Simulation summary

non-crystalline InGaZnO4 formed by cooling at 270 kelvin per picosecond, O atom (bonded to 2 In, 1 Ga and 1 Zn; 3.56 Å from the defect) at an O vacancy (charge 0; the missing O was bonded to 1 In and 2 Ga; nearest metals Ga at 1.4 Å, Ga at 1.5 Å, In at 2.3 Å, In at 3.3 Å and In at 3.7 Å) by HSE06 on r²SCAN geometries (remark: such values missed their lab check; a learned potential made the glass; includes a lasting rearrangement of the glass) -> quadrupole coupling C_Q of ¹⁷O 3.03 MHz
amorphous In-Ga-O with In:Ga = 1:5, O atom (bonded to 3 Ga; 3.98 Å from the defect) at interstitial H (charge -1; as H on metal; nearest metals Ga at 1.5 Å, Ga at 2.5 Å, In at 2.5 Å, Ga at 3.0 Å and Ga at 3.2 Å) by r2SCAN meta-GGA (remark: such values missed their lab check; a learned potential made the glass; usually not the lowest form at this charge; includes a lasting rearrangement of the glass) -> quadrupole coupling C_Q of ¹⁷O 6.46 MHz, field-gradient asymmetry η 0.19
amorphous indium gallium zinc oxide with an atomic ratio of In:Ga:Zn = 3:1:1, O atom (bonded to 3 In and 1 Ga; 2.72 Å from the defect) at interstitial H (charge -1; as a hydroxyl; nearest metals Zn at 2.3 Å, Zn at 2.4 Å, Ga at 2.5 Å, Ga at 2.6 Å and In at 2.6 Å) by HSE06 on r²SCAN geometries (remark: such values missed their lab check; a learned potential made the glass; it may ionize in a larger cell; metals trap two of the electrons, and in HSE06 such forms are almost never as stable as charge +1; the sign means little, as η is near 1) -> quadrupole coupling C_Q of ¹⁷O -2.42 MHz
amorphous indium gallium zinc oxide with an atomic ratio of In:Ga:Zn = 1:3:2, O atom (bonded to 2 Ga and 2 Zn; 2.85 Å from the defect) at an O vacancy holding one H (charge +1; as H on metal; the missing O was bonded to 1 Ga and 3 Zn; nearest metals Ga at 1.7 Å, Zn at 2.1 Å, Zn at 2.1 Å, Zn at 2.3 Å and Ga at 3.0 Å) by r2SCAN meta-GGA (remark: such values missed their lab check; a learned potential made the glass; the sign means little, as η is near 1) -> quadrupole coupling C_Q of ¹⁷O 2.56 MHz, field-gradient asymmetry η 0.92
amorphous indium gallium zinc oxide with an atomic ratio of In:Ga:Zn = 10:1:1, O atom (bonded to 3 In; to 4 In without the defect; 3.95 Å from the defect) at interstitial H (charge +1; as a hydroxyl; nearest metals In at 2.6 Å, In at 2.6 Å, In at 3.0 Å, In at 3.1 Å and In at 3.2 Å) by HSE06 on r²SCAN geometries (remark: such values missed their lab check; a learned potential made the glass; includes a lasting rearrangement of the glass) -> quadrupole coupling C_Q of ¹⁷O 3.24 MHz
amorphous indium gallium zinc oxide with an atomic ratio of In:Ga:Zn = 2:3:1, O atom (bonded to 3 In and 1 Zn; 2.71 Å from the defect) at an O vacancy holding one H (charge -1; as H on metal; the missing O was bonded to 2 In, 1 Ga and 1 Zn; nearest metals In at 1.5 Å, In at 1.8 Å, In at 2.6 Å, In at 2.8 Å and Ga at 3.4 Å) by LAK on r²SCAN geometries (remark: such values missed their lab check; a learned potential made the glass; metals trap two of the electrons, and in HSE06 such forms are almost never as stable as charge +1) -> quadrupole coupling C_Q of ¹⁷O -2.25 MHz
amorphous indium gallium zinc oxide with an atomic ratio of In:Ga:Zn = 2:1:1, O atom (bonded to 3 In and 1 Ga; 3.50 Å from the defect) at an O vacancy (charge +2; the missing O was bonded to 2 In and 2 Zn; nearest metals Zn at 2.2 Å, Zn at 2.4 Å, In at 2.5 Å, In at 2.7 Å and Ga at 2.9 Å) by r2SCAN meta-GGA (remark: such values missed their lab check; a learned potential made the glass; includes a lasting rearrangement of the glass) -> quadrupole coupling C_Q of ¹⁷O 2.27 MHz, field-gradient asymmetry η 0.80
amorphous In-Zn oxide (In:Zn = 1:1), O atom (bonded to 2 In and 1 Zn; to 2 In and 2 Zn without the defect; 3.84 Å from the defect) at an O vacancy (charge +2; the missing O was bonded to 3 In; nearest metals In at 1.9 Å, In at 2.1 Å, In at 2.6 Å, Zn at 2.9 Å and Zn at 3.3 Å) by HSE06 on r²SCAN geometries (remark: such values missed their lab check; a learned potential made the glass) -> quadrupole coupling C_Q of ¹⁷O 4.60 MHz
amorphous Ga-Zn oxide (Ga:Zn = 1:5), O atom (bonded to 3 Zn; 1.80 Å from the defect) at interstitial H (charge -1; as a hydroxyl; nearest metals Zn at 2.4 Å, Zn at 2.4 Å, Zn at 2.6 Å, Zn at 2.6 Å and Zn at 3.3 Å) by r2SCAN meta-GGA (remark: such values missed their lab check; a learned potential made the glass; it may ionize in a larger cell; metals trap two of the electrons, and in HSE06 such forms are almost never as stable as charge +1; includes a lasting rearrangement of the glass) -> quadrupole coupling C_Q of ¹⁷O 4.39 MHz, field-gradient asymmetry η 0.18
amorphous indium gallium zinc oxide with an atomic ratio of In:Ga:Zn = 4:2:3, O atom (bonded to 2 In and 1 Zn; to 3 In without the defect; 1.58 Å from the defect) at interstitial H (charge -1; as a hydroxyl; nearest metals In at 2.6 Å, In at 2.7 Å, In at 2.8 Å, In at 2.8 Å and Zn at 3.1 Å) by r2SCAN meta-GGA (remark: such values missed their lab check; a learned potential made the glass; it may ionize in a larger cell; metals trap two of the electrons, and in HSE06 such forms are almost never as stable as charge +1; includes a lasting rearrangement of the glass) -> quadrupole coupling C_Q of ¹⁷O 2.95 MHz, field-gradient asymmetry η 0.24
amorphous In-Ga-O with In:Ga = 1:1, O atom (bonded to 2 In and 1 Ga; to 2 In and 2 Ga without the defect; 3.91 Å from the defect) at interstitial H (charge +1; as a hydroxyl; nearest metals In at 2.7 Å, In at 2.7 Å, Ga at 2.8 Å, In at 2.8 Å and In at 2.9 Å) by HSE06 on r²SCAN geometries (remark: such values missed their lab check; a learned potential made the glass; includes a lasting rearrangement of the glass) -> quadrupole coupling C_Q of ¹⁷O 5.10 MHz
amorphous indium gallium zinc oxide with an atomic ratio of In:Ga:Zn = 1:3:6, O atom (bonded to 2 In and 2 Zn; 3.93 Å from the defect) at an O vacancy holding two H (charge +2; as one H on metal and a hydroxyl; the missing O was bonded to 1 In, 1 Ga and 2 Zn; nearest metals Ga at 1.9 Å, Zn at 2.0 Å, Zn at 2.2 Å, In at 3.1 Å and Ga at 3.5 Å) by r2SCAN meta-GGA (remark: such values missed their lab check; a learned potential made the glass; the sign means little, as η is near 1) -> quadrupole coupling C_Q of ¹⁷O -1.38 MHz, field-gradient asymmetry η 0.90
amorphous In-Ga-Zn oxide (In:Ga:Zn = 3:1:2), O atom (bonded to 3 In and 1 Zn at 1.97 to 2.32 Å), defect-free, quenched sample 7 by HSE06 on r²SCAN geometries (remark: such values missed their lab check; a learned potential made the glass) -> quadrupole coupling C_Q of ¹⁷O -3.98 MHz
amorphous indium gallium zinc oxide with an atomic ratio of In:Ga:Zn = 2:1:2, O atom (bonded to 2 In, 1 Ga and 1 Zn at 1.90 to 2.36 Å), defect-free, quenched sample 3 by HSE06 on r²SCAN geometries (remark: such values missed their lab check; a learned potential made the glass) -> quadrupole coupling C_Q of ¹⁷O -3.82 MHz
amorphous In-Ga-O with In:Ga = 2:1, O atom (bonded to 1 In and 3 Ga at 1.96 to 2.28 Å), defect-free, quenched sample 1 by r²SCAN with semicore states (remark: such values missed their lab check; a learned potential made the glass; the sign means little, as η is near 1) -> quadrupole coupling C_Q of ¹⁷O -1.86 MHz
amorphous indium gallium zinc oxide with an atomic ratio of In:Ga:Zn = 4:1:1, O atom (bonded to 4 In; 2.76 Å from the defect) at an O vacancy holding two H (charge 0; as two H on metals; the missing O was bonded to 4 In; nearest metals In at 2.2 Å, In at 2.2 Å, In at 2.2 Å, In at 2.3 Å and In at 3.7 Å) by r2SCAN meta-GGA (remark: such values missed their lab check; a learned potential made the glass; includes a lasting rearrangement of the glass) -> quadrupole coupling C_Q of ¹⁷O -2.82 MHz, field-gradient asymmetry η 0.80